First-principles data

At the r2SCAN level, the (100) surface of SrGeO3 [Pm-3m] (ending in half a plane of SrO over GeO2) shows an occupied surface-state energy relative to the VBM of 0.59 eV and a mean of the two principal surface stresses (tension positive) of -1.5 N/m.
At the r2SCAN level, the (0 1 3) surface plane of CaBa2F6 [Immm] (F termination above 2 F) shows an occupied surface-state energy relative to the VBM of 0.39 eV, an E_CBM − ESS (lowest unoccupied surface state) of 0.17 eV and a mean of the two principal surface stresses (tension positive) of 1.1 N/m.
At the r²SCAN+U level, the (1 1 2) surface plane of Sc2MnTeO8 [Cmmm] (4 O termination above MnSc2Te) shows an occupied surface-state energy relative to the VBM of 0.49 eV and a mean of the two principal surface stresses (tension positive) of 1.1 N/m.
At the r2SCAN level, the (1 1 1) surface plane of OsSmBa2O6 [Fm-3m] (half a plane of Sm termination above Ba) (remark: The ionisation energy lies outside the usual range, so it may be wrong; 4f levels left out) shows an occupied surface-state energy relative to the VBM of 0.16 eV, an E_CBM − ESS (lowest unoccupied surface state) of 0.33 eV and a mean of the two principal surface stresses (tension positive) of 1.1 N/m.
According to r2SCAN, the (101) surface of La2SnO5 [Pnma] (ending in SnO2 over LaO2) has an occupied surface-state energy relative to the VBM of 0.28 eV, an E_CBM − ESS (lowest unoccupied surface state) of 2.19 eV and a mean of the two principal surface stresses (tension positive) of 0.4 N/m.
According to r²SCAN+rVV10, the (1 1 0) surface plane of ordered Cd0.875Zn0.125Te [F-43m] (Te termination above half a plane of Cd4Te2 and Cd3ZnTe4) has an occupied surface-state energy relative to the VBM of 0.14 eV and a mean of the two principal surface stresses (tension positive) of 0.3 N/m.
At the r²SCAN+rVV10 level, the (0 0 1) surface plane of La2BaTe4 [Cmcm] (half a plane of BaTe termination above Te) shows an occupied surface-state energy relative to the VBM of 0.34 eV and a mean of the two principal surface stresses (tension positive) of -0.1 N/m.
At the r²SCAN+rVV10 level, the (-1 2 3) surface plane of Ca(H2PO4)2·H2O [P-1] (H termination above H (out of CaH4O5), O (out of HPO2), H2O (out of CaH4O5), O (out of PO2), PO (out of PO2), H, CaH2O4 (out of CaH4O5), HPO (out of HPO2), HPO2, CaH3O5 (out of CaH4O5) and PO2) shows an occupied surface-state energy relative to the VBM of 0.37 eV, an E_CBM − ESS (lowest unoccupied surface state) of 0.12 eV and a mean of the two principal surface stresses (tension positive) of 0.3 N/m.
At the r²SCAN+rVV10 level, the (0 1 0) surface plane of Sr3Ge2As4 [P21/c] (Sr2As termination above As) shows an occupied surface-state energy relative to the VBM of 0.12 eV and a mean of the two principal surface stresses (tension positive) of 0.7 N/m.
At the r2SCAN level, the (001) surface of Ca3Al2N4 [P21/c] (ending in N over Ca) shows an occupied surface-state energy relative to the VBM of 0.47 eV, an E_CBM − ESS (lowest unoccupied surface state) of 1.03 eV and a mean of the two principal surface stresses (tension positive) of 0.7 N/m.
At the r²SCAN+U level, the (20-1) surface of Ba2VO(PO4)2 [C2/c] (ending in half a plane of Ba2O2 over OP, 2 O, VO, 2 O, OP, Ba2O2 and OP) shows an occupied surface-state energy relative to the VBM of 0.22 eV and a mean of the two principal surface stresses (tension positive) of -0.2 N/m.
According to r2SCAN, the (1 0 0) surface plane of zircon-type ZrSiO4 (O termination above ZrSiO2) has an occupied surface-state energy relative to the VBM of 0.42 eV, an E_CBM − ESS (lowest unoccupied surface state) of 0.12 eV and a mean of the two principal surface stresses (tension positive) of 2.6 N/m.
According to r2SCAN, the (1 0 -1) surface plane of NbLi3O4 [P2/c] (NbLi3O4 termination above NbLi3O4) has an occupied surface-state energy relative to the VBM of 0.38 eV and a mean of the two principal surface stresses (tension positive) of 1.9 N/m.
According to r2SCAN, the (111) surface of pyrite-type SnO2 [Pa-3] (ending in 3 O over Sn4O2) has an occupied surface-state energy relative to the VBM of 0.40 eV and a mean of the two principal surface stresses (tension positive) of 3.5 N/m.
According to r²SCAN+rVV10, the (0 1 0) surface plane of Fe2BaSe3 [Pmc21] (Se termination above Se and 2 Fe) has an occupied surface-state energy relative to the VBM of 0.45 eV and a mean of the two principal surface stresses (tension positive) of -0.6 N/m.
According to r2SCAN, the (1 0 0) surface plane of Cs2H2SiP4O14 [P-1] (HO2 termination above O, CsO3, Cs, 2 P, P, P and 4 O) has an occupied surface-state energy relative to the VBM of 0.25 eV and a mean of the two principal surface stresses (tension positive) of 0.2 N/m.